Simulation summary

| Compound | Space group | System | Theory | Remark | Result | measured |
|---|---|---|---|---|---|---|
| Cu2HfSe3 | P21/m | sheet, 2 layers | rVV10 | - | conduction-band effective mass 0.28 m_e | - |
| monoclinic Sc₄GeBiTe₂ | P2/m, #10 | - | r²SCAN+SOC | - | volume 24.9 Å³/atom | - |
| monoclinic Ta₂NbCoWMo₄ | Cm, #8 | - | MACE-MPA-0 (machine-learned potential) | - | GH 92.01 GPa; VRH Young's modulus 247.0 GPa; maximum zone-centre phonon frequency ω_max of the modelled cell 241.2 1/cm; mixing energy relative to Ta₂NbW₂Mo₄ and Ta₂NbCo₂Mo₄ in the C2/m structure 28.20 meV per atom; Hill-averaged Poisson ratio 0.342; longitudinal wave speed cL in a polycrystal 5.551 km s⁻¹ | - |
| tetragonal PtCu₆ | I4/mmm, #139 | (001)-oriented surface, 11.4-Å-thick slab | HISS | - | calculated Eg 0.00 eV | - |
| cubic YFeF₆ | Fm3̄m, #225 | (001)-oriented surface, 12.3-Å-thick slab | HISS | - | E_vac − E_CBM 5.19 eV | - |
| triclinic ordered LiGaSTe₀.₂₅Se₀.₇₅ | P1, #1 | - | B3LYP+SOC | - | calculated Eg 3.50 eV | - |
| Co5Cu2 | Immm | (100) surface, 6.2 Å film | BEEF-vdW | - | WF 4.65 eV | - |
| RuCoNi2 | R-3m | (10-10) surface, 4.4 Å film | GGA-PBEsol | - | WF 4.83 eV | - |
| rhombohedral Hf₆ZrCN₆ | R3m, #160 | - | OFR2 | - | density of states N(E) averaged over approximately EF ± 0.4 eV 0.289 states/eV per atom | - |
| zincblende indium monoantimonide | F4̄3m, #216 | Zr substituting for In, sublattice concentration 1/16 | r²SCAN+D3(BJ) | - | calculated largest eigenvalue gap in the neighborhood of the Fermi level 0.512 eV; calculated HOMO-LUMO gap 0.000 eV | undoped InSb (cubic, F-43m): band gap 0.18 eV (300 K) |
| NaMn3O6 | C2/m | (010) surface, 4.2 Å film | SOGGA | - | highest spin magnetic moment among all atomic sites 3.099 μ_B | - |
| La2AuAl7 | C222 | - | r²SCAN | - | density of states N(E) averaged over approximately EF ± 0.4 eV 0.322 states/eV per atom | - |
| orthorhombic HfSnS₃Se | Imm2, #44 | - | GGA-PBEsol | - | bulk modulus B0 38 GPa | - |
| monoclinic ordered Cd₀.₃₇₅Hg₀.₆₂₅Te | Cm, #8 | neutral Te vacancy (site 5 of 8), simulation box of 32 atoms | HSE06 | - | calculated largest eigenvalue gap in the neighborhood of the Fermi level 0.842 eV; calculated HOMO-LUMO gap 0.842 eV | - |
| triclinic ordered ReS₀.₅Se₁.₅ | P1̄, #2 | Br substituting for Se (site 2 of 3), sublattice concentration 1/18 | MS-B86bl | doubtful: it includes the strain energy of another functional's geometry | substitutional energy 1.39 eV | - |
| tetragonal CaLa₆Te₈ | I4/mmm, #139 | neutral Ca self-interstitial, simulation box of 30 atoms | mBEEF | - | density of states N(E) averaged over approximately EF ± 0.4 eV 0.588 states/eV per atom | - |
| tetragonal CuNi₂AlTe₄ | I4̄, #82 | - | PET-OMat-S (machine-learned potential) | - | bulk modulus B0 59 GPa | - |
| rhombohedral Ga₆AsSb₅ | R3, #146 | - | r²SCAN | - | calculated HOMO-LUMO gap 0.160 eV | - |
| tetragonal Mg₂Rh₅AlB₂ | P4/mbm, #127 | - | HSE06 | - | bulk modulus B0 202 GPa | - |
| BaGa₅ | - | (101̄0)-oriented film, ~8 Å thick, outermost Ga replaced by Pt | r²SCAN | - | WF 3.24 eV | - |
| trigonal Zr₂Ni₄GaSb | P3̄m1, #164 | - | MACE-MPA-0 (machine-learned potential) | - | lowest optical-branch frequency at the BZ center (negative for an imaginary mode) 100.2 1/cm | - |
| monoclinic hafnium trisulphide | P2₁/m, #11 | Rh substituting for Hf, sublattice concentration 1/8 | HSE06+D3(BJ) | doubtful: it includes the strain energy of another functional's geometry | substitutional energy 5.79 eV | - |
| α-copper(II) orthovanadate | - | Al substituting for Cu (4-fold site), sublattice concentration 1/6 | r²SCAN | - | substitutional energy -5.00 eV | - |
| trigonal CsCaInBr₆ | P312, #149 | (112̄0)-oriented surface, 7.2-Å-thick slab | r²SCAN+D4 | - | calculated Eg 2.93 eV | - |
| monoclinic MoSi₃C₄ | Cm, #8 | (010)-oriented surface, 4.6-Å-thick slab | HSE06 | doubtful | calculated Eg 0.42 eV | - |
| rutile titanium(IV) oxide | P4₂/mnm, #136 | Br substituting for O, 12.5% Br substitution | SCAN | - | calculated largest eigenvalue gap in the neighborhood of the Fermi level 0.928 eV; calculated HOMO-LUMO gap 0.000 eV | undoped TiO2 (rutile, P42/mnm): band gap 3.1 eV (nominal reported gap) |
| orthorhombic Bi₆O₃GeS₅ | Cmme, #67 | intermediate pair configuration | LDA | doubtful: the moment doesn't fit the electron count, so bands are partly filled on this k-mesh | calculated HOMO-LUMO gap 0.000 eV | - |
| monoclinic Ni₇In₃ | C2/m, #12 | (010)-oriented surface, 7.6-Å-thick slab | GGA-PBEsol | - | density of states N(E) averaged over approximately EF ± 0.2 eV 1.069 states/eV per atom | - |
| cubic Rh₂ZnGe | Fm3̄m, #225 | (110)-oriented surface, 10.6-Å-thick slab | HSE06 | - | calculated Eg 0.00 eV | - |
| tetragonal Zr₄NiCu | P4/mcc, #124 | (101)-oriented surface, 4.0-Å-thick slab | PET-OMat-S (machine-learned potential) | - | surface energy σ 1.62 J/m² | - |
| trigonal ordered HfS₁.₅Se₀.₅ | P3̄m1, #164 | freestanding sheet, 1-layer-thick film | HSE06+D3 | - | energy of cleavage 0.24 J/m² | - |
| monoclinic Ga₆PAs₅ | Pm, #6 | Zn substituting for Ga (site 3 of 6), sublattice concentration 1/12 | SG4 | - | calculated largest eigenvalue gap in the neighborhood of the Fermi level 0.680 eV; calculated HOMO-LUMO gap 0.000 eV | - |